Calculated properties

## ZnPd₂PtO₆ (Cmmm)
r2SCAN results
electrons per atom (filled shells, Zn 3d): 9.9
band centre from the Fermi level (filled shells, Zn 3d): -5.83 eV
electrons per atom (filled shells, Pd 4d): 8.0
band centre from the Fermi level (filled shells, Pd 4d): -4.61 eV
electrons per atom (filled shells, Pt 5d): 8.0
band centre from the Fermi level (filled shells, Pt 5d): -3.40 eV

## BiInSbO₆ (P4₂nm)
r2SCAN results
nearest neighbours (Sb–O): 2.00 Å
nearest neighbours (In–O): 2.15 Å
nearest neighbours (Bi–O): 2.20 Å

## K₂ZnHfO₄ (I4̄)
r2SCAN results
hole mass (in the ab plane): 2.1 m_e

## SnSb4Se7 (P21/m)
r2SCAN with spin–orbit coupling results
valence spin splitting: 0.00 meV
valence spin splitting coefficient α: 0.00 eV Å
conduction spin splitting: 0.00 meV
conduction spin splitting coefficient α: 0.00 eV Å